Q: What does DD-r2SCAN give for F on C's site next to Ge on Si's site in 4H-SiC (space group P63mc) (in its lowest form at each charge) (remark: not checked against measurements)?
A: The lowest eigenvalue of the elastic dipole tensor in charge state +1, with the Fermi level at the VBM (positive for lattice expansion) is -1.9 eV, the middle eigenvalue of the elastic dipole tensor, charge state +1, EF at the valence band maximum (positive for lattice expansion) is 9.3 eV and the P_max(q = +1, EF = E_VBM), largest eigenvalue of the elastic dipole tensor (positive = expansion) is 21.5 eV.

Q: What does r2SCAN give for the (Nb_Hf + V_Hf) complex in monoclinic HfO2 (lowest formation energy configuration for each q) (remark: not checked against measurements)?
A: The lowest eigenvalue of the elastic dipole tensor in charge state -3, with the Fermi level at the VBM (positive for lattice expansion) is -0.2 eV, the middle eigenvalue of the elastic dipole tensor, charge state -3, EF at the valence band maximum (positive for lattice expansion) is 0.8 eV and the P_max(q = -3, EF = E_VBM), largest eigenvalue of the elastic dipole tensor (positive = expansion) is 14.7 eV.